Calculations on the reaction O-SiHCl2* + N2O → O-SiCl2(OH)* + N2 (oxidant's insertion; following O-H* + SiHCl3 → O-SiHCl2* + HCl; the grafted Si is bonded to one O of the surface) on α-cristobalite SiO2(101) surface with 4.9 single silanol groups/nm² (1.63 nm² supercell) with HSE06-D3(BJ)//r²SCAN+rVV10 with a ωB97M-V cluster correction (remark: not checked against measurements) yield an E_act (adsorbed reactants → TS) of 2.06 eV, an energy of the activated complex with the isolated reactants taken as zero of 1.80 eV, an activation barrier for the reverse reaction, starting from the adsorbed products of 6.36 eV and an overall Ea (max. rise from any state to a later state, incl. desorption) of 2.06 eV.
Calculations on the ligand transfer F* + SiBr4 → Br* + SiFBr3, which hands Br to a top Al atom (originally bonded to 4 F and 2 O) on a-AlOF (1.39 nm² surface cell) with r²SCAN+rVV10 (remark: this method missed its lab check on barriers; a lower path may exist; one site of one small amorphous model; the barrier may be largely the molecule's release from another site; the starting site has a lower form) yield an E(TS) − E(adsorbed state) of 1.34 eV, a relative energy of the transition state, with the separated reactants as zero of 0.68 eV and a reverse activation barrier relative to the adsorbed products of 0.74 eV.